According to PBEsol, the (010) surface of Na2LiN3O6 (Imm2) (10.3 Å film) has a surface energy per unit area of 0.19 J/m².
At the TPSS level, ordered Mg0.6Zn0.4O(100) surface (C2/m, No. 12) (12.9 Å film) (remark: doubtful: it includes the strain energy of another functional's geometry) shows a surface energy per unit area of 2.72 J/m².
At the PET-MAD-S 1.6 (machine-learned potential) level, Zn2PI(11-20) surface (R3m, No. 160) (8.1 Å film) shows a surface energy per unit area of 0.35 J/m².
At the rigid-ion Morse (force field) level, ordered Zr0.5Ti0.5O2(100) surface (C2, No. 5) (7.3 Å film) (remark: doubtful) shows a surface energy per unit area of 1.96 J/m².
Experimentally, MgO (phase not stated) has a surface energy of 1.2 J/m² (single crystal, 77 K, approximate mean effective surface energy to initiate cleavage, pre-cracked and tested at -196 C, double-cantilever beam cleavage). According to LDA, h-MgO(11-20) surface (P6_3/mmc, No. 194) (7.0 Å film) (remark: doubtful: it includes the strain energy of another functional's geometry) has a surface energy per unit area of 1.49 J/m².
According to PBEsol, SiGe2N4(010) surface (P2_1/m, No. 11) (4.5 Å film) has a surface energy per unit area of 2.46 J/m².
According to PBE+D3(BJ), WZ AlAs(10-10) surface (13.8 Å film) (remark: doubtful: it includes the strain energy of another functional's geometry) has a surface energy per unit area of 0.90 J/m².
According to PBE, the (010) surface of TiIrSi2 (P21/m) (6.0 Å film) (remark: doubtful: it includes the strain energy of another functional's geometry) has a surface energy per unit area of 1.39 J/m².
At the PBE level, AlSc2N3(010) surface (Immm, No. 71) (8.9 Å film) shows a surface energy per unit area of 1.02 J/m².
At the PET-OMAD-S (machine-learned potential) level, NiRuSi4(101) surface (P4/mmm, No. 123) (9.5 Å film) shows a surface energy per unit area of 1.30 J/m².
According to PBEsol, In4AgNi(100) surface (I422, No. 97) (6.8 Å film) (remark: doubtful: it includes the strain energy of another functional's geometry) has a surface energy per unit area of 0.69 J/m².
At the r²SCAN+rVV10 level, Nb2TaCN2(010) surface (Immm, No. 71) (8.8 Å film) (remark: doubtful: it includes the strain energy of another functional's geometry) shows a surface energy per unit area of 1.53 J/m².
According to PET-OMAD-S (machine-learned potential), ordered CdS0.5Se0.5(110) surface (P4/mmm, No. 123) (5.5 Å film) has a surface energy per unit area of 0.25 J/m².
According to PBE, the (110) surface of AlSb (F-43m) (6.6 Å film) has a surface energy per unit area of 0.58 J/m².
According to PBE, AlScCTe(11-20) surface (R3m, No. 160) (15.2 Å film) (remark: doubtful: it includes the strain energy of another functional's geometry) has a surface energy per unit area of 0.49 J/m².
According to r²SCAN+rVV10, PtYSb(110) surface (F-43m, No. 216) (11.5 Å film) has a surface energy per unit area of 1.44 J/m².
At the PBEsol level, SnSi2CGe2(010) surface (Imm2, No. 44) (7.7 Å film) shows a surface energy per unit area of 1.04 J/m².
According to MACE-MPA-0 (machine-learned potential), Al3PtIr(11-20) surface (P3m1, No. 156) (6.3 Å film) has a surface energy per unit area of 1.44 J/m².
According to LAK, Hg2MgS3(11-20) surface (P3m1, No. 156) (4.1 Å film) (remark: doubtful: it includes the strain energy of another functional's geometry) has a surface energy per unit area of 0.33 J/m².
According to rSCAN, zinc-blende CdTe(110) surface (11.4 Å film) (remark: doubtful: it includes the strain energy of another functional's geometry) has a surface energy per unit area of 0.27 J/m².
At the PBEsol level, the (11-20) surface of CdHgZn3S5 (R3m) (7.8 Å film) shows a surface energy per unit area of 0.34 J/m².
At the PBEsol level, NiFe3B2(110) surface (Fmm2, No. 42) (5.4 Å film) shows a surface energy per unit area of 2.93 J/m².
At the PET-OMat-S (machine-learned potential) level, ordered In0.6Al0.4P0.6As0.4(11-20) surface (R3m, No. 160) (8.3 Å film) shows a surface energy per unit area of 0.56 J/m².
At the PBEsol level, the (11-20) surface of Hg2AsI (R3m) (9.0 Å film) shows a surface energy per unit area of 0.10 J/m².
At the PBE level, VTiSi4(010) surface (Amm2, No. 38) (5.2 Å film) (remark: doubtful: it includes the strain energy of another functional's geometry) shows a surface energy per unit area of 1.90 J/m².
At the PBEsol level, MgK2Cl4(100) surface (I4/mmm, No. 139) (7.4 Å film) shows a surface energy per unit area of 0.21 J/m².
At the SevenNet-l3i5 (machine-learned potential) level, PtMg2Li(110) surface (Fm-3m, No. 225) (9.0 Å film) shows a surface energy per unit area of 0.64 J/m².
According to r²SCAN, OsS2(100) surface (Pnnm, No. 58) (4.5 Å film) has a surface energy per unit area of 2.28 J/m².
According to PBEsol, the (001) surface of beta-SnF2 (P212121) (16.5 Å film) has a surface energy per unit area of 0.15 J/m².
According to r²SCAN, ordered PtSn0.5Si0.5(100) surface (Pmn2_1, No. 31) (3.6 Å film) (remark: doubtful: it includes the strain energy of another functional's geometry) has a surface energy per unit area of 0.94 J/m².
At the rev-vdW-DF2 level, NiCo2Si6(11-20) surface (P-3m1, No. 164) (3.8 Å film) (remark: doubtful: it includes the strain energy of another functional's geometry) shows a surface energy per unit area of 1.73 J/m².
According to PBEsol, AlIn2PSb2(010) surface (Cm, No. 8) (6.6 Å film) has a surface energy per unit area of 0.59 J/m².